Calculated properties

1. Hf2W2C3Si (space group P6_3/mmc): vdW-DF-cx (remark: doubtful: it includes the strain energy of another functional's geometry) formation enthalpy -0.41 eV per atom
2. Zr8Cu (space group I4/mmm): PET-MAD-S 1.6 (machine-learned potential) (remark: doubtful: it relaxed to a cell whose proportions differ from the given one's by over 8%) formation enthalpy 0.05 eV per atom
3. In7GaTe4Se4 (space group Pm): r²SCAN+D4 (remark: doubtful: it includes the strain energy of another functional's geometry) formation enthalpy -0.53 eV per atom
4. Cd4S3Se (space group Cm): PET-OMat-S (machine-learned potential) formation enthalpy -0.64 eV per atom